DFT results

Crystal, Symmetry, Case, Theory, Remark, Volume change ΔV [Å³ per solute atom], Maximum binding energy between the solute and a neighbouring vacancy [eV]
W, Im-3m, dilute S solute, DFT (r2SCAN), it replaces W, -1.3, 1.22